TiZrSi [I4/mmm], (001) surface, 7.3 Å slab by r2SCAN -> mean nearest-neighbour distance 2.698 Å, slab thickness d between the centres of the outermost atoms 4.984 Å, shortest interatomic distance 2.672 Å
SnSe (tin monoselenide) [I4/mmm], (110) surface, 6.0 Å slab by r2SCAN -> mean nearest-neighbour distance 2.722 Å, slab thickness d between the centres of the outermost atoms 2.777 Å, shortest interatomic distance 2.722 Å
Pb3SnO6 [R-3], (11-20) surface, 5.9 Å film by HSE06 -> mean nearest-neighbour distance 2.066 Å, slab thickness d between the centres of the outermost atoms 5.122 Å, shortest interatomic distance 1.958 Å
SnIn2PdPt2Y3 [Amm2], (010) surface, 6.6 Å slab by r2SCAN -> mean nearest-neighbour distance 2.808 Å, slab thickness d between the centres of the outermost atoms 5.048 Å, shortest interatomic distance 2.690 Å
Ag2HgGeSe3Te [Cm], (010) surface, 4.2 Å film by r2SCAN -> mean nearest-neighbour distance 2.414 Å, slab thickness d between the centres of the outermost atoms 4.145 Å, shortest interatomic distance 2.259 Å
GaCo2Nb [Fm-3m], (110) surface, 4.2 Å slab by PBEsol -> mean nearest-neighbour distance 2.363 Å, slab thickness d between the centres of the outermost atoms 2.304 Å, shortest interatomic distance 2.320 Å
Cu2Ni3Ru2 [R3m], (11-20) surface, 5.2 Å slab by PBEsol -> mean nearest-neighbour distance 2.392 Å, slab thickness d between the centres of the outermost atoms 3.742 Å, shortest interatomic distance 2.339 Å
NiCoZrHf [Amm2], (110) surface, 7.6 Å slab by r2SCAN -> mean nearest-neighbour distance 2.543 Å, slab thickness d between the centres of the outermost atoms 6.085 Å, shortest interatomic distance 2.459 Å